Simulation summary

Within DFT (LDA), the (100) facet of theta-aluminum oxide (film 11.5 angstroms in thickness) is found to have a valence band maximum below the vacuum level of 7.19 eV.
Within HISS, a (001)-oriented film of RhAsTe (roughly 12 Å in thickness, outermost As sites occupied by P) is found to have a valence band maximum below the vacuum level of 5.33 eV.
The (010) facet of Ag3BrI2 (space group Imm2, #44) (film 20.2 angstroms in thickness) was studied in MVS, where its valence band maximum below the vacuum level equals 6.40 eV.
Within MS0, the (110) facet of cesium hexachloroselenate (space group Fm-3m, #225) (film 7.3 angstroms in thickness) is found to have a valence band maximum below the vacuum level of 6.85 eV.
Within DFT-r2SCAN, the (100) facet of GaAl4P2As3 (space group Imm2, #44) (film 5.9 angstroms in thickness) is found to have a valence band maximum below the vacuum level of 5.64 eV.
Within DFT-r2SCAN, the (010) facet of SrMg3SnN4 (space group Cm, #8) (film 5.2 angstroms in thickness) is found to have a valence band maximum below the vacuum level of 3.91 eV.
Within HSE06+D3(BJ), a sheet of ThNAt (space group P4/nmm) (1 layer) is found to have a valence band maximum below the vacuum level of 6.19 eV.
Within DFT (LDA), the (100) surface of RbICl (space group P-1) (4.6 Å film) is found to have a valence band maximum below the vacuum level of 5.63 eV.
Within DFT-HSE06, the (100) facet of ScBiO3 (space group Pnma, #62) (film 8.8 angstroms in thickness) is found to have a valence band maximum below the vacuum level of 6.08 eV.
The (0001) facet of magnesium boron nitride (space group P63/m, #176) (film 4.5 angstroms in thickness) was studied in DFT-r2SCAN, where its valence band maximum below the vacuum level equals 4.96 eV.
A sheet of Hf3TiS2Se6 (space group C2) (2 layers) was studied in HSEsol, where its valence band maximum below the vacuum level equals 6.09 eV.
The (10-11) facet of Na2ThAs2 (space group P-3m1, #164) (film 13.7 angstroms in thickness) was studied in DFT-r2SCAN, where its valence band maximum below the vacuum level equals 4.51 eV.
The (100) facet of Ba2SnBi2 (space group Cmc21, #36) (film 9.4 angstroms in thickness) was studied in r2SCAN+rVV10, where its valence band maximum below the vacuum level equals 3.06 eV.
Within TM, the (11-20) facet of RbNaTlBi (space group R3m, #160) (film 10.6 angstroms in thickness) is found to have a valence band maximum below the vacuum level of 2.97 eV.
The (110) facet of KTlCl2 (space group Fm-3m, #225) (film 5.3 angstroms in thickness) was studied in DFT-HSE06, where its valence band maximum below the vacuum level equals 6.35 eV.
Within DFT-r2SCAN, the (100) facet of FrCuO2 (space group Cmcm, #63) (film 5.5 angstroms in thickness) is found to have a valence band maximum below the vacuum level of 3.06 eV.
Within mBEEF, a sheet of InGaS2 (space group Cm) (2 layers) (remark: doubtful) is found to have a valence band maximum below the vacuum level of 5.89 eV.
Within HISS, a neutral Pb vacancy in a sheet of PbZnTe2 (36-atom supercell) (remark: doubtful) is found to have a valence band maximum below the vacuum level of 6.09 eV.
The (001) surface of SnGe2 (space group Imma) (9.0 Å film, hydrogen-capped) was studied in r2SCAN+rVV10, where its valence band maximum below the vacuum level equals 4.38 eV.
Within DFT-r2SCAN, the (100) surface of BeAg2SnS4 (space group I-4) (8.4 Å film) is found to have a valence band maximum below the vacuum level of 5.39 eV.
Within DFT-r2SCAN, the (010) surface of Sr2LuBiO6 (space group P21/c) (5.9 Å film) is found to have a valence band maximum below the vacuum level of 5.03 eV.
Within DFT-HSE06, a neutral Pb-on-Cd antisite in a sheet of Pb3CdSSe3 (32-atom supercell) (remark: doubtful) is found to have a valence band maximum below the vacuum level of 4.88 eV.
The (010) facet of LiVTiSe4 (space group Cm, #8) (film 3.5 angstroms in thickness) was studied in HISS (remark: doubtful: this k-mesh is coarse for a metal), where its valence band maximum below the vacuum level equals 6.78 eV.
Within r2SCAN+D3(BJ)+SOC, the (110) facet of ordered Sn0.25Ge0.75 (space group I-42d, #122) (slab thickness 10.4 Å, H-passivated) is found to have a valence band maximum below the vacuum level of 4.48 eV.
Within WC, the (11-20) facet of ordered MgS0.5Te0.5 (space group R3m, #160) (film 12.8 angstroms in thickness) is found to have a valence band maximum below the vacuum level of 5.58 eV.
The (11-20) facet of AlB3P2As2 (space group P3m1, #156) (film 5.1 angstroms in thickness) was studied in DFT-r2SCAN, where its valence band maximum below the vacuum level equals 5.47 eV.
Within DFT-r2SCAN, the (110) surface of Rb4KI5 (space group I4/mmm) (14.5 Å film) is found to have a valence band maximum below the vacuum level of 5.85 eV.
Within HISS, the (110) facet of Ga2GeSe (space group I-42d, #122) (film 10.1 angstroms in thickness) is found to have a valence band maximum below the vacuum level of 5.40 eV.
Within DFT (LDA), the (010) facet of caesium selenide (space group Fdd2, #43) (film 9.6 angstroms in thickness) is found to have a valence band maximum below the vacuum level of 2.88 eV.
The (11-20) facet of Al4P2AsSb (space group P3m1, #156) (film 8.0 angstroms in thickness) was studied in BEEF-vdW, where its valence band maximum below the vacuum level equals 5.42 eV.
The (10-10) facet of BaMg2FeH8 (space group P-3m1, #164) (film 11.7 angstroms in thickness) was studied in MS2, where its valence band maximum below the vacuum level equals 4.22 eV.
The (010) surface of In2AlAs3 (space group Imm2) (6.3 Å film) was studied in DFT-PBEsol, where its valence band maximum below the vacuum level equals 5.00 eV.